{"formula": "Ga₂InMg", "sg": "P4/mmm, #123", "xc": "DFT (r2SCAN)", "volumetric mass density [g/cc]": 5.77, "ΔE vs. competing phases [meV atom⁻¹]": 92, "atomization energy per atom [eV atom⁻¹]": 2.47, "D(EF) [per eV per atom]": 0.35}
{"formula": "H₄ScTi", "sg": "P4/mmm, #123", "xc": "DFT (r2SCAN)", "volumetric mass density [g/cc]": 3.32, "ΔE vs. competing phases [meV atom⁻¹]": -4, "atomization energy per atom [eV atom⁻¹]": 3.66, "D(EF) [per eV per atom]": 0.07}
{"formula": "La₂OSi₂", "sg": "Pmmn, #59", "xc": "DFT (r2SCAN)", "volumetric mass density [g/cc]": 5.10, "ΔE vs. competing phases [meV atom⁻¹]": 73, "atomization energy per atom [eV atom⁻¹]": 5.67, "D(EF) [per eV per atom]": 0.26}
{"formula": "Ge₂O₆Te", "sg": "P3̄1m, #162", "xc": "r2SCAN+rVV10", "volumetric mass density [g/cc]": 6.25, "ΔE vs. competing phases [meV atom⁻¹]": 105, "atomization energy per atom [eV atom⁻¹]": 4.59}
{"formula": "SrCu9Au4", "sg": "I4/mcm", "xc": "DFT (r2SCAN)", "volumetric mass density [g/cc]": 10.92, "ΔE vs. competing phases [meV atom⁻¹]": 93, "atomization energy per atom [eV atom⁻¹]": 3.71, "D(EF) [per eV per atom]": 0.31}
{"formula": "ordered Ge₀.₀₆₂₅Si₀.₉₃₇₅C", "sg": "I4̄3m, #217", "xc": "hybrid DFT (HSE06)", "volumetric mass density [g/cc]": 3.43, "ΔE vs. competing phases [meV atom⁻¹]": 27}
{"formula": "LaO₉PbSi₃Tl", "sg": "P1̄, #2", "xc": "DFT (r2SCAN)", "volumetric mass density [g/cc]": 5.72, "ΔE vs. competing phases [meV atom⁻¹]": 10, "atomization energy per atom [eV atom⁻¹]": 5.98}
{"formula": "Th6Mn23-type Co₂₃Hf₆", "xc": "DFT (r2SCAN)", "volumetric mass density [g/cc]": 10.88, "ΔE vs. competing phases [meV atom⁻¹]": -24, "atomization energy per atom [eV atom⁻¹]": 5.27, "D(EF) [per eV per atom]": 0.68}
{"formula": "AgCaLaS₂Se", "sg": "Pnma, #62", "xc": "DFT (r2SCAN)", "volumetric mass density [g/cc]": 4.98, "ΔE vs. competing phases [meV atom⁻¹]": 93, "atomization energy per atom [eV atom⁻¹]": 4.67}
{"formula": "Be₆SnTe₈", "sg": "P4̄2m, #111", "xc": "r2SCAN+rVV10", "volumetric mass density [g/cc]": 5.27, "ΔE vs. competing phases [meV atom⁻¹]": 30, "atomization energy per atom [eV atom⁻¹]": 3.50}
{"formula": "AlTa₃W₂", "sg": "P4/mmm, #123", "xc": "DFT (r2SCAN)", "volumetric mass density [g/cc]": 15.45, "ΔE vs. competing phases [meV atom⁻¹]": 54, "atomization energy per atom [eV atom⁻¹]": 7.39, "D(EF) [per eV per atom]": 0.49}
{"formula": "SbSF", "sg": "P21/c", "xc": "r2SCAN+rVV10", "volumetric mass density [g/cc]": 4.66, "ΔE vs. competing phases [meV atom⁻¹]": 31, "atomization energy per atom [eV atom⁻¹]": 3.52}